Formula & Space group & Case & Theory & Remark & Result \\
\hline
YAB (YAl3B4O12) & R32, rhombohedral & Ge substitutional on B (GeB) (site 1 of 2), substitution level 1/8 & DFT (LDA) & - & M_tot per cell 1 Bohr magnetons \\
In6P3AsSb2 & Pm, monoclinic & neutral In vacancy (VIn) (site 4 of 6), periodic cell with 24 atoms & DFT-r2SCAN & doubtful & M_tot per cell 0.045 Bohr magnetons; largest on-site spin moment 0.013 Bohr magnetons \\
InSb & P3m1, trigonal & Te substitutional on In (TeIn), substitution level 1/18 & DFT (LDA) & doubtful & M_tot per cell 0.242 Bohr magnetons; largest on-site spin moment 0.067 Bohr magnetons \\
LiCoPO4 & C2/c & neutral Li-on-P antisite, 42-atom cell & r²SCAN+rVV10 & - & M_tot per cell 22 Bohr magnetons; largest on-site spin moment 2.857 Bohr magnetons \\
InGa3Al3As7 & R3m, rhombohedral & neutral antisite As on the Al sublattice (AsAl) (site 3 of 3), periodic cell with 42 atoms & DFT (LDA) & - & M_tot per cell 0.087 Bohr magnetons; largest on-site spin moment 0.017 Bohr magnetons \\
Zn2TiO4 & Imma & Ga substituting for Zn (4-fold site), 1 in 8 & mBJ & doubtful & M_tot per cell 1 Bohr magnetons \\
Sc2CoSnO6 & R3, rhombohedral & neutral antisite Sc on the Co sublattice (ScCo), periodic cell with 40 atoms & DFT-r2SCAN & - & M_tot per cell 8 Bohr magnetons; largest on-site spin moment 2.415 Bohr magnetons \\
ordered In0.5Sc0.5N & Pmc21, orthorhombic & neutral In vacancy (VIn), periodic cell with 32 atoms & DFT-PBEsol & - & M_tot per cell 3.001 Bohr magnetons; largest on-site spin moment 0.422 Bohr magnetons \\
Cs2As3 & Fmmm, orthorhombic & neutral interstitial As (As_i), periodic cell with 30 atoms & DFT-r2SCAN & - & M_tot per cell 1 Bohr magnetons; largest on-site spin moment 0.141 Bohr magnetons \\
2H-MoTe2 & P63/mmc, hexagonal & Al substitutional on Mo (AlMo), substitution level 1/8 & rVV10 & doubtful & M_tot per cell 1 Bohr magnetons \\
Al4PAsSb2 & Amm2 & Se substituting for P, 1 in 4 & AM05 & doubtful & M_tot per cell 0.103 Bohr magnetons; largest on-site spin moment 0.009 Bohr magnetons \\
KLiS & P63/mmc, hexagonal & Bi substitutional on S (BiS), substitution level 1/8 & DFT-PBEsol & doubtful: the moment doesn't fit the electron count, so bands are partly filled on this k-mesh & M_tot per cell 0.778 Bohr magnetons; largest on-site spin moment 0.242 Bohr magnetons \\
TiAuAl & F-43m, cubic & Hg substitutional on Al (HgAl), substitution level 1/8 & BLYP & doubtful: the moment doesn't fit the electron count, so bands are partly filled on this k-mesh & M_tot per cell 0.735 Bohr magnetons; largest on-site spin moment 0.183 Bohr magnetons \\
In3Ga4P3As4 & R3m & neutral In vacancy (next to 4 P), 42-atom cell & DFT (LDA) & doubtful: the moment doesn't fit the electron count, so bands are partly filled on this k-mesh & M_tot per cell 0.771 Bohr magnetons; largest on-site spin moment 0.345 Bohr magnetons \\
BaO8Cl2 & Fddd, orthorhombic & F substitutional on O (FO) (2-fold site), substitution level 1/32 & DFT-PBEsol & - & M_tot per cell 1 Bohr magnetons; largest on-site spin moment 0.292 Bohr magnetons \\
BaRhSbO6 & P312, trigonal & S substitutional on O (SO), dopant: S, 16.7% & optB88-vdW & - & M_tot per cell 2 Bohr magnetons; largest on-site spin moment 0.863 Bohr magnetons \\
spinel CdIn2O4 & - & Cu substitutional on In (CuIn), substitution level 1/8 & DFT-PBEsol & - & M_tot per cell 2 Bohr magnetons; largest on-site spin moment 0.904 Bohr magnetons \\
wurtzite-derived ZnSiN2 & - & Cu substitutional on Zn (CuZn), substitution level 1/8 & DFT-PBEsol & - & M_tot per cell 1 Bohr magnetons; largest on-site spin moment 0.466 Bohr magnetons \\
CsY2F7 & Cmmm, orthorhombic & neutral F vacancy (VF) (site 1 of 3), periodic cell with 40 atoms & DFT-r2SCAN & - & M_tot per cell 1 Bohr magnetons; largest on-site spin moment 0.056 Bohr magnetons \\
Ca2AuO2Br & R-3m, rhombohedral & neutral Au vacancy (VAu), periodic cell with 24 atoms & SCAN+rVV10 & - & M_tot per cell 1 Bohr magnetons; largest on-site spin moment 0.384 Bohr magnetons \\
SrSnO3 & P21/m, monoclinic & neutral H interstitial defect (H_i), periodic cell with 30 atoms & DFT-PBEsol & doubtful: the moment doesn't fit the electron count, so bands are partly filled on this k-mesh & M_tot per cell 0.889 Bohr magnetons; largest on-site spin moment 0.152 Bohr magnetons \\
ordered Rb1.5K0.5AuSb & Pm, monoclinic & neutral K vacancy (VK), periodic cell with 32 atoms & vdW-DF2 & doubtful & M_tot per cell 0.289 Bohr magnetons; largest on-site spin moment 0.032 Bohr magnetons \\
Cs2SbSnH & P-1 & neutral Sb interstitial, 30-atom cell & r²SCAN+D3(BJ)-ATM & - & M_tot per cell 0.999 Bohr magnetons; largest on-site spin moment 0.186 Bohr magnetons \\
In6NP5 & P3m1, trigonal & Si substitutional on N (SiN), substitution level 1/4 & DFT-r2SCAN & doubtful: the moment doesn't fit the electron count, so bands are partly filled on this k-mesh & M_tot per cell 1.202 Bohr magnetons; largest on-site spin moment 0.290 Bohr magnetons \\